{"formula": "B1 strontium monoselenide", "xc": "r2SCAN+SOC", "calculated minimum vertical band gap [eV]": 3.040, "lab value": "smallest direct gap = 4.47 eV (NaCl structure, 2 K, at X)"}